DFT results

| Formula | Case | Method | Remark | Result |
|---|---|---|---|---|
| a-O-Zr-Al (18.2 at.% Zr and 18.2 at.% Al, balance O) | S replacing O | hybrid DFT (HSE06) | this method failed its lab check; a learned potential made the glass | standard deviation of the (+2/+1) charge transition level above the VBM across sites 0.26 eV; standard deviation of the (+1/0) charge transition level above the VBM across sites 0.11 eV; standard deviation of the (+2/0) charge transition level above the VBM across sites 0.17 eV |
| Ta-Y metallic glass (50 at.% Y, balance Ta) | - | DFT (r2SCAN) | a learned potential made the glass | density (d) 8.819 g cm⁻³; mean coordination 12.09; average nearest-neighbor bond length 3.277 Å; ΔEf 0.302 eV atom⁻¹ |